| Compound | Space group | Case | Method | Remark | Electron effective mass [mₑ] |
|---|---|---|---|---|---|
| BiSbSe3 | - | two-dimensional structure | PBE+D3(BJ) | - | 0.12 |
| WTe2MoO12 | P4/mmm, No. 123 | - | DFT-PBEsol | doubtful: the gap is so narrow that the bands may be inverted | 0.24 |
| Sc2InGaO6 | R3, No. 146 | - | r2SCAN+rVV10 | - | 0.48 |
| GeSn2S3Se3 | Cm | sheet, 2 layers | rev-vdW-DF2 | - | 0.34 |
| Al2InGa3P6 | Cm, No. 8 | - | DFT-r2SCAN | doubtful | 0.26 |
| Ag2Ti3TeP6O24 | R3, No. 146 | - | SCAN | doubtful | 4.68 |
| Ge2As2O | Cmc21, No. 36 | - | DFT-PBEsol | - | 0.27 |
| rock-salt LiCl | Fm-3m | - | DFT-r2SCAN | - | 0.47 |
| CsKB6H6 | F-43m, No. 216 | - | SCAN | - | 0.85 |
| SnPtS2Se2 | C2/m | - | rev-vdW-DF2 | doubtful: the gap is so narrow that the bands may be inverted | 0.43 |
| In2GaAlSe4S2 | P1, No. 1 | - | DFT-r2SCAN | - | 0.07 |
| YLuSe2F2 | R-3m, No. 166 | - | r2SCAN+SOC | - | 0.53 |
| In4Ga2P3As3 | Cm | - | DFT-PBEsol | doubtful: the gap is so narrow that the bands may be inverted | 0.02 |
| Mg2SnBr6 | C2/m, No. 12 | - | PBE+D3(BJ) | - | 2.84 |
| KLaTi2O6 | Fm-3m, No. 225 | - | DFT-PBE | - | 0.58 |
| Au6CdZrS6 | R3, No. 146 | - | WC | - | 0.48 |
| tetradymite-type Bi2Se2Te | - | two-dimensional structure, 3 layers | LDA (VWN) | - | 0.08 |
| β-ZrNCl | - | - | PBE+D3(BJ) | - | 0.85 |
| MoTeSe | - | two-dimensional structure | DFT (LDA) | - | 0.58 |
| ordered GeS0.5Se0.5 | P21/m, No. 11 | two-dimensional structure, 4 layers | WC | doubtful | 0.45 |
| InGaAlAs3 | Imm2 | - | DFT-PBE | - | 0.03 |
| βII-Li3VO4 | - | - | r2SCAN+rVV10 | doubtful | 7.42 |
| YScIn2Al2N6 | C2 | - | DFT-PBE | - | 0.19 |
| Ga4TeSe2S | Cm, No. 8 | - | r2SCAN+D3(BJ)-ATM | - | 0.19 |
| Sc3InO6 | R3 | - | DFT-PBE | - | 0.59 |
| CaH2O2 | P-3m1 | sheet, 2 layers | r2SCAN+D3(BJ) | - | 0.76 |
| ZrSeS2 | Pm | - | r2SCAN+D3(BJ) | doubtful | 0.73 |
| Sb2Se3 | Pnma, No. 62 | two-dimensional structure, 2 layers | PBE+D3(BJ) | doubtful | 0.19 |
| Hf3TiSi2C6 | P31m, No. 157 | - | DFT (LDA) | - | 0.35 |
| MgZnCd2O4 | Pm, No. 6 | - | WC | - | 0.13 |
| ScAl2InN4 | Cmmm | - | optB88-vdW | doubtful | 0.33 |
| SnGeSi6O16 | C2/m, No. 12 | - | DFT-r2SCAN | - | 0.42 |